- 2H-BaMnO3 in P63/mmc, (10-10) surface, ending in Ba over O: r2SCAN+U directionally averaged tensile surface stress 0.9 N/m
- triclinic La(H2PO2)3 (lanthanum(III) hypophosphite) in P-1, #2, (0 0 1) face, outermost layer H2P, subsurface O: r2SCAN directionally averaged tensile surface stress 0.2 N/m
- monoclinic F5MoSn in C2/c, #15, (1 1 0) face, outermost layer Sn, subsurface 2 F: r2SCAN+U directionally averaged tensile surface stress 0.2 N/m
- tetragonal AlB2Ir5Mg2 in P4/mbm, #127, (1 1 0) face, outermost layer half a layer of Al, subsurface MgIr2: r2SCAN directionally averaged tensile surface stress 1.7 N/m
- Mn3(AsO4)2 in P21/c, (011) surface, ending in half a plane of O over Mn, half a plane of O and As: r2SCAN+U directionally averaged tensile surface stress 0.3 N/m
- VCr2Ga in Ama2, (100) surface, ending in half a plane of Cr over VCrGa, pattern: 1 of 2 that end so: r2SCAN directionally averaged tensile surface stress 1.1 N/m
- Sc4BiS2 in Cmcm, (100) surface, ending in Sc4BiS2 over Sc4BiS2: r2SCAN directionally averaged tensile surface stress 0.3 N/m
- triclinic C24H28Nd2O26 in P-1, #2, (0 0 1) face, outermost layer O, subsurface H and HO: r2SCAN+rVV10 (remark: 4f levels left out) directionally averaged tensile surface stress 0.0 N/m